Calculated properties

With PBEsol, we obtain for Ta2AgNaN4 (P1) (remark: doubtful: it relaxed to a cell whose proportions differ from the given one's by over 8%) a volume of 14.9 Å³ per atom. With LDA, we obtain for AlH3 (R-3c) (at 5 GPa) a hole mass (harmonic mean over directions) of 0.816 m_e. With PBEsol, we obtain for Pt7Ge3Si (P-6m2) (keeping the Ni7Ge3Si lattice) a density of states within about 0.4 eV of the Fermi level of 0.293 states/eV per atom. With HSE06, we obtain for CaPt6B2 (P6/mmm) a density of states within about 0.2 eV of the Fermi level of 0.239 states/eV per atom.